Calculated properties

Calculations on a parallel InSe homobilayer undergoing a sliding-induced stacking transition from AbbA BccB to AbbA CaaC (at +4% biaxial strain, sites lettered from the bottom, anions in capitals) with r2SCAN+rVV10 (remark: this method missed its lab check) yield a shear domain wall thickness in the FK model of 3.09 nm.

Calculations on the AcBbA BcCaB → AcBbA CaAbC sliding pathway of bilayer α-In2Se3 with its four-coordinate sides face to face (at +2% biaxial strain, sites lettered from the bottom, anions in capitals) with LDA (remark: the same calculation in r2SCAN+rVV10 missed its lab check; a layer's own planes slip at some shifts, so it may keep its form only by symmetry) yield a shear domain wall thickness in the FK model of 3.10 nm.

Calculations on an antiparallel bilayer of PtSe2 sliding from AbC AcB to AbC BaC stacking (at -4% biaxial strain, sites lettered from the bottom, anions in capitals) with rev-vdW-DF2 (remark: the same calculation in r2SCAN+rVV10 missed its lab check; sensitive to the choice of valence shells) yield a shear domain wall thickness in the FK model of 2.86 nm.

Calculations on bilayer WS2 (0° twist, sliding from AbA BcB to AbA CaC) (under a vertical pressure of 4 GPa, sites lettered from the bottom, anions in capitals) with r2SCAN+rVV10 (remark: this method missed its lab check) yield a shear domain wall thickness in the FK model of 2.85 nm.

Calculations on anti-aligned bilayer HfS2 under interlayer sliding (initial stacking AbC AcB, final stacking AbC BaC) (sites lettered from the bottom, anions in capitals) with r2SCAN+rVV10 (remark: this method missed its lab check) yield a shear domain wall thickness in the FK model of 4.97 nm.

Calculations on bilayer MoS2 (0° twist, sliding from AbA BcB to AbA CaC) (under a vertical pressure of 4 GPa, sites lettered from the bottom, anions in capitals) with optB86b-vdW (remark: the same calculation in r2SCAN+rVV10 missed its lab check; sensitive to the choice of valence shells) yield a shear domain wall thickness in the FK model of 2.49 nm.

Calculations on a parallel bilayer of MoSe2 sliding from AbA BcB to AbA CaC stacking (under a vertical pressure of 2 GPa, sites lettered from the bottom, anions in capitals) with rev-vdW-DF2 (remark: the same calculation in r2SCAN+rVV10 missed its lab check; sensitive to the choice of valence shells) yield a shear domain wall thickness in the FK model of 2.79 nm.

Calculations on bilayer WSe2 (0° twist, sliding from AbA BcB to AbA CaC) (at +2% biaxial strain, sites lettered from the bottom, anions in capitals) with rev-vdW-DF2 (remark: the same calculation in r2SCAN+rVV10 missed its lab check; sensitive to the choice of valence shells) yield a shear domain wall thickness in the FK model of 3.75 nm.